Computed values

Compound, Symmetry, System, Theory, Result
Hf3NiCu2, Cmmm, -, DFT-r2SCAN, modulus of the copper nuclear quadrupole coupling e²Qq/h 1.40 MHz; maximum copper nuclear quadrupole resonance (NQR) frequency 0.748 MHz
ZrTaRu2Si2, "Pm, no. 6", 99Ru Mössbauer spectrum, DFT-r2SCAN, average Mössbauer isomer shift (IS) referenced to ruthenium metal -0.20 mm/s